Computed values

Task: estimate the DFT-HSE06 result for F on O's site next to N on O's site in HfO2 in Pca21 (charge -1, spin 1/2, on the O site with 3 Hf at a mean 2.10 Å and the O site with 4 Hf at a mean 2.18 Å, about C1 symmetry, nucleus: Hf with 6 O at 2.07 to 2.42 Å and 1 F at 2.15 Å, with the most spin) (remark: hardly checked against measurements for such a metal; this charge is never the stable one; the electron may be partly the host's own; the orbital term is left out, and may be large; the isotropic part lacks core polarization).
Answer: isotropic ¹⁷⁷Hf hyperfine coupling a -9.71 MHz and axial ¹⁷⁷Hf hyperfine coupling b (A∥ = a + 2b) 6.55 MHz

Q: What does rev-vdW-DF2 give for I(ads) on Ir(111) with 1.9 C5H4Et(ads) per nm² already present (surface cell area 1.61 nm²) (remark: this method missed its lab check on clean surfaces; the clean surface's cell may differ in width)?
A: The change in adsorption energy from the clean surface (positive if weaker) is 0.24 eV.

Task: estimate the r2SCAN+rVV10 result for Ti_5 cluster adsorbed on Ag(111) (putative global minimum, unreacted with the surface) (remark: this method missed its lab check).
Answer: binding energy per atom against isolated adatoms (positive if bound) 0.91 eV, energy to detach one atom as an isolated adatom 1.34 eV, energy per atom relative to the bulk metal 1.42 eV, binding energy per atom against free atoms (positive if bound) 3.45 eV and energy to split into adsorbed clusters of 3 and 2 atoms 1.63 eV

Task: estimate the DFT-r2SCAN result for an O atom (bonded to 4 Zn; 3.59 Å from the defect) at an O vacancy holding one H (charge +1; as H on metal; the missing O was bonded to 1 In and 3 Zn; nearest metals Zn at 2.0 Å, Zn at 2.2 Å, In at 2.6 Å, Zn at 2.7 Å and Zn at 3.2 Å) in amorphous ternary oxide containing indium and zinc in a mole ratio of 1 to 5 (remark: such values missed their lab check; a learned potential made the glass; the sign means little, as η is near 1).
Answer: quadrupole coupling C_Q of ¹⁷O -1.43 MHz and field-gradient asymmetry η 0.96

Task: estimate the transition-state theory on RPBE//r2SCAN+rVV10 result for the etch step (*N)2(*NH)SiCl + HF(g) → (*N)2SiClF···*NH2 (HF adding across the Si-N back bond (to *NH)) on β-Si₃N₄(0001) surface with 6.0 NH₂ groups and 6.0 NH groups per nm² (1.50 nm² surface cell) (remark: r2SCAN+rVV10 missed its lab check on barriers; a higher saddle may lie on the way).
Answer: log10 of the rate constant of crossing the barrier in s⁻¹ (from the adsorbed state, 25 °C) -19.8, log10 of the rate constant of crossing the barrier in s⁻¹ (from the adsorbed state, 250 °C) -6.0 and log10 of the rate constant of crossing the barrier in s⁻¹ (from the adsorbed state, 600 °C) 1.4

Q: What does DD-RSH-CAM give for Bi on In's site in InAl3As4 in P-43m (an ordered alloy)?
A: The zero phonon line (electron capture at charge +1) is 1.13 eV, the relaxation energy (electron capture at charge +1) is 0.12 eV, the mean phonon energy (electron capture at charge +1) is 34 meV, the lower bound on the Huang Rhys factor (electron capture at charge +1) is 3.6, the classical barrier to nonradiative capture (electron capture at charge +1) is 2.07 eV and the emission peak if radiative (electron capture at charge +1) is 1.01 eV.

Task: estimate the PBEsol on HSE06 geometries result for substitutional Hf on the Si site next to substitutional N on the O site in low quartz (silicon(IV) oxide) (charge +2, spin 1/2, about C1 symmetry, nucleus: Si with 3 O at 1.58 to 1.70 Å and 1 N at 1.80 Å, 1.8 Å from the atom with the most spin).
Answer: net spin on the atom (in its Voronoi cell) 0.012 electrons

Task: estimate the DFT-HSE06 result for substitutional Mg on the Al site next to substitutional Zn on the Al site in alpha-aluminum(III) oxide (charge +1, spin 3/2, about C1 symmetry, nucleus: O with 2 Al at 1.85 to 1.93 Å, 1 Mg at 1.95 Å and 1 Zn at 1.98 Å, 4.2 Å from the atom with the most spin).
Answer: isotropic ¹⁷O hyperfine coupling a -12.8 MHz, axial ¹⁷O hyperfine coupling b (A∥ = a + 2b) -16.7 MHz, quadrupole coupling eQVzz/h of ¹⁷O -6.37 MHz, field-gradient asymmetry η 0.63, net spin on the atom (in its Voronoi cell) 0.341 electrons and net s spin on the atom (in its PAW sphere) 0.007 electrons

Q: What does HSE06 on r2SCAN+rVV10 geometries give for wurtzite ZnO with Li on 16.7% of the cation sites and Sc on 16.7% of the cation sites (stress-free, one quasi-random Zn32Li8Sc8O48 cell) (remark: this method missed its lab check)?
A: The theoretical band gap (counting any defect levels) is 3.02 eV.

Task: estimate the DD-PBE0 on HSE06 geometries result for substitutional F on the O site next to H in an interstitial position in hafnon (hafnium(IV) silicate) (charge -1, spin 1/2, about C1 symmetry, nucleus: O with 1 Si at 1.67 Å and 2 Hf at 2.09 to 2.14 Å, 4.73 Å from the atom with the most spin) (remark: this charge is never the stable one).
Answer: isotropic ¹⁷O hyperfine coupling a -8.41 MHz, axial ¹⁷O hyperfine coupling b (A∥ = a + 2b) -0.94 MHz, quadrupole coupling eQVzz/h of ¹⁷O 2.59 MHz and net spin on the atom (in its Voronoi cell) 0.005 electrons

Q: What does DFT-HSE06 give for substitutional I on the Se site in ordered GeSe₀.₇₅S₀.₂₅ in P1̄ (ordered compound, not a random alloy, Wyckoff site 2i, 3 × Ge at d_avg = 2.57 Å) (remark: this method missed its lab check)?
A: The transition level above valence band (+1/-1) is 1.33 eV and the transition level below conduction band (+1/-1) is 0.14 eV.

Q: What does PBEsol on HSE06 geometries give for substitutional Pt on the In site in InP (indium monophosphide) (charge +1, spin 1, about Cs symmetry, nucleus: P with 1 Pt at 2.36 Å and 3 In at 2.60 to 2.61 Å, 2.36 Å from the atom with the most spin) (remark: the ground state is unsure)?
A: The net spin on the atom (in its Voronoi cell) is 0.229 electrons.